underdense amorphous InGaZnO₄ of density 5.53 g/cm³, Ga atom (bonded to 4 O; 3.89 Å from the defect) at an O vacancy holding one H (charge -1; as H on metal; the missing O was bonded to 1 In and 2 Ga; nearest metals Ga at 1.6 Å, In at 2.3 Å, Ga at 2.6 Å, Zn at 3.5 Å and Ga at 3.5 Å) by DFT (r2SCAN) (remark: not checked against measurements; a learned potential made the glass; metals trap two of the electrons, and in HSE06 such forms are almost never as stable as charge +1; includes a lasting rearrangement of the glass; without the cell's charged background, about 0.2 eV higher per unit of positive charge; with the core hole its sign may differ) → initial-state Ga 1s core-level binding energy shift relative to the Ga average in the defect-free film 0.32 eV, ΔE_B(Ga 1s, initial state) with respect to the same site in the defect-free cell 0.07 eV